Calculated properties

* ordered Rb1.5K0.5InI3 [C2/m, No. 12]: r2SCAN+rVV10 energy of formation -1.28 eV/atom
* Na2ErPuO6 [R-3, No. 148]: DFT (r2SCAN) energy of formation -2.69 eV/atom
* WRh2Zn [P4/mmm]: DFT (r2SCAN) energy of formation -0.35 eV/atom
* ScPtAs [F-43m]: DFT (r2SCAN) energy of formation -1.25 eV/atom
* Ca2PtAg [Fm-3m, No. 225]: DFT (r2SCAN) energy of formation -0.64 eV/atom
* Ca2NiRuSi2 [P-4m2, No. 115]: DFT (r2SCAN) energy of formation -0.64 eV/atom
* TaRhGa [P-62m, No. 189]: DFT (r2SCAN) energy of formation -0.57 eV/atom
* C8H10CuN8O6 [P-1, No. 2]: r2SCAN+rVV10 energy of formation -0.20 eV/atom